DFT results

r²SCAN on HSE06 geometries run on wurtzite OZn, sodium–sodium complex (Na_Zn–Na_Zn), charge -1, spin 1/2, about Cs symmetry, nucleus: O with 3 Zn at 1.92 to 1.93 Å and 1 Na at 2.19 Å, 3.3 Å from the atom with the most spin finished: oxygen-17 quadrupole coupling constant (QCC) = 3.70 MHz, site spin magnetisation (Voronoi-cell integration) = 0.040 electrons